Computed values

We ran optB88-vdW//r2SCAN+rVV10 on the reaction [C5H9O2]* + HfCp(NMe2)3 → NMe2* + [C5H9O2]Hf(C5H5)(NMe2)2 (HfCp(NMe2)3 = (cyclopentadienyl)tris(dimethylamido)hafnium) at a full inhibitor layer of pivalic acid (bound by tBuCOOH + OH* → C5H9O2* + H2O; 2.8 per nm²), less one molecule per cell, on amorphous SiO2 surface with an OH density of 4.1 nm⁻² (1.45 nm² cell) (remark: not checked against measurements; from a constrained structure, not a true saddle; one patch of a glass that a learned potential made; the slab has a lower form) and found that its transition-state energy (relative to the separated reactants) is 0.49 eV and its activation barrier (from the adsorbed state) is 1.88 eV.
When the reaction Ru(EtCp)(dmpd) → C14H19Ru* + H* (by C-H scission; Ru(EtCp)(dmpd) = (2,4-dimethylpentadienyl)(ethylcyclopentadienyl)ruthenium) at a full inhibitor layer of pyridine (bound by pyridine → pyridine*; 2.5 per nm²) on clean Ru(0001) (1.57 nm² cell) is calculated with r2SCAN+rVV10 (remark: not checked against measurements), the transition-state energy (relative to the separated reactants) is 0.95 eV, the activation barrier (from the adsorbed state) is 1.83 eV, the shift of the transition-state energy by the inhibitor (inhibited less uninhibited surface, each at its best site) is 2.60 eV and the reaction energy (from the separated reactants to the adsorbed products) is 0.48 eV.
We ran HSE06-D3(BJ)//r2SCAN+rVV10 on the reaction O-H* + Hf(NMe2)4 → O-Hf(NMe2)3* + HNMe2 (Hf(NMe2)4 = tetrakis(dimethylamido)hafnium) at a full inhibitor layer of butanethiol (bound by BuSH + OH* → C4H9S* + H2O; 3.1 per nm²) on amorphous Ta2O5 surface with an OH density of 4.7 nm⁻² (1.27 nm² cell) (remark: not checked against measurements; from a constrained structure, not a true saddle; one patch of a glass that a learned potential made; the slab has a lower form) and found that its transition-state energy (relative to the separated reactants) is -0.71 eV and its activation barrier (from the adsorbed state) is 0.81 eV.
When the reaction O-H* + MoCl5 → O-MoCl4* + HCl at a full inhibitor layer of benzenethiol (bound by PhSH + OH* → C6H5S* + H2O; 2.7 per nm²), less one molecule per cell, on amorphous Al2O3 surface with an OH density of 7.2 nm⁻² (1.11 nm² cell) is calculated with HSE06-D3(BJ)//r2SCAN+rVV10 (remark: not checked against measurements; its electronic state is in doubt; one patch of a glass that a learned potential made; the slab has a lower form), the transition-state energy (relative to the separated reactants) is -0.29 eV, the activation barrier (from the adsorbed state) is 1.56 eV and the shift of the transition-state energy by the inhibitor (inhibited less uninhibited surface, each at its best site) is 1.15 eV.
When the reaction [C5H4N]* + RuCp2 → C5H5* + [C5H4N]Ru(C5H5)* (RuCp2 = bis(cyclopentadienyl)ruthenium) at a full inhibitor layer of pyridine (bound by pyridine → C5H4N* + ½ H2; 4.5 per nm²) on clean TiN(100) surface (1.78 nm² cell) is calculated with r2SCAN+rVV10 (remark: not checked against measurements; from a constrained structure, not a true saddle), the transition-state energy (relative to the separated reactants) is 5.60 eV and the activation barrier (from the adsorbed state) is 6.23 eV.
When the reaction N-H* + Ru(EtCp)(dmpd) → N-Ru(dmpd)* + EtCpH (Ru(EtCp)(dmpd) = (2,4-dimethylpentadienyl)(ethylcyclopentadienyl)ruthenium) at a full inhibitor layer of acetic acid (bound by AcOH + NH2* → C2H3O2* + NH3; 4.3 per nm²), less one molecule per cell, on non-crystalline Si3N4 with 4.3 surface NH2 and 4.3 surface NH per square nanometer (1.16 nm² cell) is calculated with rev-vdW-DF2//r2SCAN+rVV10 (remark: not checked against measurements; a spectator ligand has slipped on or left its metal; its edge-sharing tetrahedra may be unusually reactive; one patch of a glass that a learned potential made; the slab has a lower form), the transition-state energy (relative to the separated reactants) is 2.17 eV, the activation barrier (from the adsorbed state) is 3.08 eV, the shift of the transition-state energy by the inhibitor (inhibited less uninhibited surface, each at its best site) is 1.00 eV and the reaction energy (from the separated reactants to the adsorbed products) is 1.70 eV.
When the reaction AlEt3 → AlEt2* + Et* (AlEt3 = triethylaluminium) at a full inhibitor layer of aniline (bound by aniline → C6H6N* + ½ H2; 2.0 per nm²) on clean W(110) (1.48 nm² cell) is calculated with rev-vdW-DF2//r2SCAN+rVV10 (remark: not checked against measurements), the transition-state energy (relative to the separated reactants) is -1.35 eV, the activation barrier (from the adsorbed state) is 0.44 eV, the shift of the transition-state energy by the inhibitor (inhibited less uninhibited surface, each at its best site) is 0.91 eV and the reaction energy (from the separated reactants to the adsorbed products) is -2.29 eV.
We ran HSE06-D3(BJ)//r2SCAN+rVV10 on the reaction O-[C3H7Cl2Si]* + Hf(NMe2)4 → O-Hf(NMe2)3* + [C3H7Cl2Si]NMe2* (Hf(NMe2)4 = tetrakis(dimethylamido)hafnium) at a full inhibitor layer of trichloro(propyl)silane (bound by Si(nPr)Cl3 + H* → SiC3H7Cl2* + HCl; 2.5 per nm²) on amorphous HfO2 surface with an OH density of 6.7 nm⁻² (1.19 nm² cell) (remark: not checked against measurements; one patch of a glass that a learned potential made) and found that its transition-state energy (relative to the separated reactants) is 1.95 eV and its activation barrier (from the adsorbed state) is 2.89 eV.
When the reaction [C2F3O2]* + HfCl4 → Cl* + [C2F3O2]HfCl3* at a full inhibitor layer of CF3COOH (bound by CF3COOH → C2O2F3* + ½ H2; 6.1 per nm²), less one molecule per cell, on clean Cu(111) (1.48 nm² cell) is calculated with rev-vdW-DF2//r2SCAN+rVV10 (remark: not checked against measurements; the top may be a constrained point on the way into the layer), the transition-state energy (relative to the separated reactants) is 0.11 eV.
When the reaction O-H* + MoO2(acac)2 → O-MoO2(acac)* + Hacac (MoO2(acac)2 = bis(acetylacetonato)dioxomolybdenum) on amorphous TiO2 surface with an OH density of 4.1 nm⁻² (1.46 nm² cell) is calculated with HSE06-D3(BJ)//r2SCAN+rVV10 (remark: r2SCAN+rVV10 missed its lab check on barriers; a lower path may exist; one patch of a glass that a learned potential made; the saddle may be that of another motion), the transition-state energy (relative to the separated reactants) is -1.08 eV.
When the reaction [C4H9S]* + Mo(cht)(CO)3 → [C4H9S]Mo(cht)(CO)2* + CO (Mo(cht)(CO)3 = tricarbonyl(cycloheptatriene)molybdenum) at a full inhibitor layer of butanethiol (bound by BuSH → C4H9S* + ½ H2; 5.9 per nm²), less one molecule per cell, on clean Mo(110) (1.54 nm² cell) is calculated with rev-vdW-DF2//r2SCAN+rVV10 (remark: not checked against measurements; a structure isn't fully relaxed; from a constrained structure, not a true saddle), the transition-state energy (relative to the separated reactants) is 4.35 eV and the activation barrier (from the adsorbed state) is 4.97 eV.
We ran HSE06-D3(BJ)//r2SCAN+rVV10 on the reaction O-H* + SiHCl3 → O-SiHCl2* + HCl (first ligand exchange) on OH-terminated amorphous InGaZnO4 (6.9 OH nm⁻²) (1.16 nm² cell) (remark: r2SCAN+rVV10 missed its lab check on barriers; a higher saddle may lie on the way; one patch of a glass that a learned potential made) and found that its transition-state energy (relative to the separated reactants) is -0.92 eV and its reverse barrier (from the adsorbed products) is 0.36 eV.
When the reaction [C5H7O2]* + Hf(NMe2)4 → NMe2* + [C5H7O2]Hf(NMe2)3* (Hf(NMe2)4 = tetrakis(dimethylamido)hafnium) at a full inhibitor layer of acetylacetone (enol) (bound by Hacac → C5H7O2* + ½ H2; 2.7 per nm²), less one molecule per cell, on clean Co(0001) (1.47 nm² cell) is calculated with optB88-vdW//r2SCAN+rVV10 (remark: not checked against measurements; from a constrained structure, not a true saddle), the transition-state energy (relative to the separated reactants) is -0.31 eV and the activation barrier (from the adsorbed state) is 0.41 eV.